First-principles data

Ti_Mo+V_Te defect complex in free-standing 2H-MoTe₂ single layer; rev-vdW-DF2 (remark: such values missed their lab check); transition level above valence band (+1/0): -0.11 eV; transition level below conduction band (+1/0): 1.22 eV; transition level relative to the vacuum level (+1/0): -5.19 eV; transition level above valence band (0/-1): 0.49 eV; transition level below conduction band (0/-1): 0.62 eV; transition level relative to the vacuum level (0/-1): -4.59 eV
tetragonal ordered Ge₀.₂₅Si₀.₇₅ [No. 115], Gd replacing Si, chemically ordered alloy, 2g lattice site, coordination shell of 2 Si and 2 Ge with mean radius 2.38 Å; G₀W₀@r2SCAN + r2SCAN relaxation energies (remark: not converged with the cell's size; not checked against measurements; 4f levels left out); transition level above valence band (+1/0): 0.27 eV; transition level above valence band (0/-1): 0.57 eV
Mo on Zr's site in free-standing monolayer 1T-ZrSe2; DFT-HSE06 (remark: the defect holds the carrier little better than the perfect sheet does; such values missed their lab check); transition level above valence band (+2/+1): -0.43 eV; transition level below conduction band (+2/+1): 1.63 eV; transition level relative to the vacuum level (+2/+1): -6.61 eV
rhombohedral ZnInGaO₄ (indium gallium zinc oxide) [No. 160], Cd replacing Ga; r2SCAN with HSE06 band edges + a polaron self-interaction correction (remark: may be too deep; the host's gap may be too narrow; this method missed its lab check); transition level above valence band (0/-1): 1.04 eV; transition level below conduction band (0/-1): 1.99 eV
h-BN [P63/mmc], Ga on B's site; r2SCAN+rVV10 with HSE06 band edges (remark: may be too deep; the host's gap may be too narrow); transition level above valence band (0/-2): 4.63 eV; transition level below conduction band (0/-2): 0.88 eV
orthorhombic HfO₂ (hafnium dioxide) [No. 29], interstitial Ti atom; G₀W₀@r2SCAN + r2SCAN relaxation energies (remark: a lower state may be missing; less sure for a partly filled d or f shell; the host's gap may be too narrow; not converged with the cell's size; not checked against measurements); transition level above valence band (0/-2): 5.70 eV
monoclinic ordered Hf₀.₅Zr₀.₅O₂ [No. 7], W replacing Hf, atomically ordered alloy, global-minimum geometry for each charge state q; DD-r2SCAN (remark: not checked against measurements); transition level above valence band (+2/+1): 3.34 eV; pressure coefficient of the transition level's height above the valence band (+2/+1): -1 meV/GPa; pressure coefficient of the transition level's depth below the conduction band (+2/+1): 14 meV/GPa
4H-silicon carbide, interstitial W atom, N↑ − N↓ equivalent to 0 μB at q = +2 and 1 μB at q = +1; DD-r2SCAN; transition level above valence band (+2/+1): 1.32 eV; transition level below conduction band (+2/+1): 2.19 eV